orthorhombic Au2AlGaS4 (#23) was studied in HSE06+D3, where its calculated density equals 5.830 g/cm^3, its mean nearest-neighbor separation equals 2.293 Å, its lattice parameter a equals 6.069 Å, its length of lattice vector b equals 6.409 Å, its unit-cell parameter c equals 9.064 Å and its Al–neighbour distance averaged over the 4 closest atoms equals 2.278 Å.

Within DFT-r2SCAN, tetragonal Sn3Ge2Si (#119) (remark: doubtful: the gap is so narrow that the bands may be crossed or inverted) is found to have a computed electronic band gap of 0.04 eV.

Within DSH, Sr incorporated on the K sublattice (site 1 of 2) in rhombohedral K3LaBr6 (#148) (1 in every 12 substituted) (remark: doubtful) is found to have a net spin magnetisation per cell of 1 Bohr magnetons.

Within DFT-PBEsol, orthorhombic NiSbAs (#31) is found to have a Debye temperature (elastic) of 325.6 K.

Within DFT-PBEsol, a neutral Nb-on-Ta antisite defect in orthorhombic TaNb2Mo3 (#51) (calculated in a cell of 24 atoms) is found to have a DOS within ~0.4 eV of E_F of 0.715 states/eV per atom.

Within DFT (LDA), tetragonal Cs3TcO4 (#121) is found to have a computed electronic band gap of 0.62 eV.

The (010) surface of Ga4NP2As (Cm) (9.3 Å film) was studied in TASK, where its ionization potential equals 5.49 eV.

1T-stannic sulfide was studied in LDA+SOC, where its computed largest gap near E_F equals 1.292 eV and its computed gap between the highest occupied and lowest unoccupied levels equals 1.292 eV. When SnS2 (P-3m1) is measured, the band gap is 2.1 eV (berndtite).

A neutral P-on-As antisite defect (site 2 of 3) in orthorhombic Nb3As2P (#44) (calculated in a cell of 36 atoms) was studied in DFT-PBEsol, where its DOS within ~0.4 eV of E_F equals 0.267 states/eV per atom.

Au incorporated on the Ni sublattice in trigonal Pt7Ni2 (#162) (1 in every 6 substituted) was studied in DFT-r2SCAN, where its DOS within ~0.4 eV of E_F equals 0.942 states/eV per atom, its spin polarization around the Fermi energy equals -25.42 %, its net spin magnetisation per cell equals 11.49 Bohr magnetons and its maximum local spin moment equals 1.257 Bohr magnetons.

Within DFT-r2SCAN, Na incorporated on the Ag sublattice in chalcopyrite AISe (#122) (1 in every 8 substituted) is found to have a ΔE_sub of -1.74 eV.

triclinic BaCdSe2O8 (#2) was studied in DFT-HSE06, where its computed electronic band gap equals 5.03 eV.